According to rigid-ion Morse (force field), ordered Zr0.25Ti0.75O2 [Cmmm, #65] (+1.5% [100]/[010] shear strain) has a lowest optical phonon at the zone centre (negative if imaginary) of 200.6 cm⁻¹.
According to PBEsol, SbGaPAs [Pmm2, #25] has a lowest optical phonon at the zone centre (negative if imaginary) of 35.96 cm⁻¹.
At the PET-OMat-S (machine-learned potential) level, a two-dimensional structure of HfSSe shows a lowest optical phonon at the zone centre (negative if imaginary) of 90.56 cm⁻¹.
At the PET-OMat-S (machine-learned potential) level, Zr3W3Al2C4 [P-3m1, #164] shows a lowest optical phonon at the zone centre (negative if imaginary) of 49.92 cm⁻¹.
At the PBEsol level, Ba2ScTaO6 [P4/mmm] (+1% uniaxial strain along [100]) shows a lowest optical phonon at the zone centre (negative if imaginary) of -115.5 cm⁻¹.
At the AM05 level, TiSiC2 [P6_3mc, #186] shows a lowest optical phonon at the zone centre (negative if imaginary) of 74.00 cm⁻¹.
According to PET-OMat-S (machine-learned potential), NiCu2Al3 [Fmm2, #42] has a lowest optical phonon at the zone centre (negative if imaginary) of 58.46 cm⁻¹.
At the PET-OMAD-S (machine-learned potential) level, Y6SiC2Pb [P4/mmm, #123] shows a lowest optical phonon at the zone centre (negative if imaginary) of 75.14 cm⁻¹.
According to MACE-MPA-0+D3(BJ) (machine-learned potential), AgCuCl2 [P3m1] (+2.4% biaxial strain in the (0001) plane) has a lowest optical phonon at the zone centre (negative if imaginary) of 20.52 cm⁻¹.
At the PBEsol level, Zr2Au [I4/mmm, #139] shows a lowest optical phonon at the zone centre (negative if imaginary) of 91.85 cm⁻¹.
At the PBEsol level, trigonal magnesium antimonide (biaxially strained by +1% in the (11-20) plane, cell otherwise fixed) shows a lowest optical phonon at the zone centre (negative if imaginary) of 72.96 cm⁻¹.
According to PBE, Pt2ZnAg [P4/mmm] (-2% biaxial strain in the (001) plane) has a lowest optical phonon at the zone centre (negative if imaginary) of 101.1 cm⁻¹.